First-principles data

BiSeBr, sheet; DFT (PBEsol) (remark: doubtful); conduction band minimum below the vacuum level 4.63 eV
Rb2MgCl2Br2 (100) (I4/mmm, #139), t_film = 12.5 Å; r²SCAN+rVV10; conduction band minimum below the vacuum level 1.59 eV
InAlS2Se (Cmc21, #36), 2D sheet, 2 ML; revTPSS; conduction band minimum below the vacuum level 4.50 eV
RbBeCl3 (rubidium beryllium chloride) (Cmc21, #36), (010) surface, t_film = 13.7 Å; DFT (PBEsol); conduction band minimum below the vacuum level 1.62 eV
SrAgBiSe3 (strontium silver bismuth selenide) (P21/m, #11), (010) surface, t_film = 6.3 Å; r²SCAN+D3(BJ); conduction band minimum below the vacuum level 3.81 eV
MnS2, sheet; TM; conduction band minimum below the vacuum level 5.59 eV
Ge2Si3 (C2/c), (110) surface, 9.4 Å film, hydrogen-capped; LAK; conduction band minimum below the vacuum level 3.09 eV
LiInS2 (lithium indium sulfide) (Pna21, #33), (100) surface, t_film = 10.3 Å; MVS; conduction band minimum below the vacuum level 3.68 eV
Sr3SeTe2 (001) (Immm, #71), t_film = 20.6 Å; HSE06 hybrid DFT; conduction band minimum below the vacuum level 2.63 eV
CdSbO2Cl (110) (P21/m, #11), t_film = 9.9 Å; DFT-LDA; conduction band minimum below the vacuum level 4.26 eV
double perovskite Sr2ScSbO6 (010) (P21/c, #14), t_film = 5.7 Å; HSE06 hybrid DFT; conduction band minimum below the vacuum level 1.89 eV
VO2 (Cmcm), (110) surface, 4.7 Å film; r2SCAN meta-GGA; conduction band minimum below the vacuum level 5.63 eV
Rb5Cl4I (I4/mmm), (100) surface, 9.6 Å film; HSE06 hybrid DFT; conduction band minimum below the vacuum level 1.28 eV
Pb4SnSeTe4 (11-20) (R-3m, #166), t_film = 9.0 Å; optB88-vdW; conduction band minimum below the vacuum level 3.87 eV
BaZrN2 (barium zirconium nitride) (P4/nmm, #129), (100) surface, t_film = 6.2 Å; HSE06 hybrid DFT; conduction band minimum below the vacuum level 1.33 eV
ZnSiSb2 (110) (I-42d, #122), t_film = 6.4 Å; HSE06 hybrid DFT; conduction band minimum below the vacuum level 4.82 eV
CdCo2F6 (cadmium cobalt fluoride) (P-31m, #162), (11-20) surface, t_film = 10.3 Å; r2SCAN meta-GGA; conduction band minimum below the vacuum level 4.29 eV
GdSeO3Cl (010) (Pnma, #62), t_film = 3.5 Å; r2SCAN meta-GGA; conduction band minimum below the vacuum level 3.19 eV
Cs2CaI4 (cesium calcium iodide) (I4/mmm, #139), (100) surface, t_film = 6.0 Å; HISS; conduction band minimum below the vacuum level 1.50 eV
MgHgZn2S4 (R3m), (11-20) surface, 3.9 Å film; r2SCAN meta-GGA; conduction band minimum below the vacuum level 3.48 eV
Ba2BiSbO6 (C2/m), (010) surface, 6.0 Å film; HISS; conduction band minimum below the vacuum level 2.31 eV
ordered Cd0.5Hg0.5Se0.5Te0.5 (11-20) (R3m, #160), t_film = 4.5 Å; DFT (PBEsol); conduction band minimum below the vacuum level 3.86 eV
ordered InP0.5As0.25Sb0.25 (11-20) (P3m1, #156), t_film = 4.3 Å; vdW-DF2; conduction band minimum below the vacuum level 3.94 eV
cotunnite HfO2 (010), t_film = 9.9 Å; HSE06 hybrid DFT; conduction band minimum below the vacuum level 3.07 eV [observed: HfO2 (phase not stated): electron affinity 2.7 eV]